Simulation summary

[MACE-MPA-0 (machine-learned potential)] BaPt5 (P6/mmm), -1.5% biaxial strain in the (0001) plane, other dimensions held: energy difference ΔE with respect to the unstrained lattice = 9.408 meV atom⁻¹, average in-plane normal stress (+ tensile, − compressive) = -5.260 GPa
[GGA-PBEsol] In5PAs4 (I-4m2), +3% uniaxial strain along [110]: energy difference ΔE with respect to the unstrained lattice = 3.773 meV atom⁻¹, uniaxial tensile stress (negative in compression) = 1.571 GPa
[PET-OMat-S (machine-learned potential)] Sn3GeTe3Se (R3m), -3% biaxial strain in the (0001) plane, other dimensions held: energy difference ΔE with respect to the unstrained lattice = 12.39 meV atom⁻¹, average in-plane normal stress (+ tensile, − compressive) = -2.235 GPa
[PET-OMat-S (machine-learned potential)] Hf2Ti5IrSi8 (Pm), +3.6% biaxial strain in the (010) plane: energy difference ΔE with respect to the unstrained lattice = 27.27 meV atom⁻¹, average in-plane normal stress (+ tensile, − compressive) = 7.345 GPa